* ferroelectric LiNbO3 (space group R3c), started as Cc: TPSS (remark: doubtful: it includes the strain energy of another functional's geometry) energy difference ΔE with respect to the R-3c phase -25.62 meV per atom